Task: estimate the AM05 result for Cd2SnSiO6 (R3).
Answer: CdSnO3–CdSiO3 mixing energy (R32 endmembers as reference) -16.63 meV/atom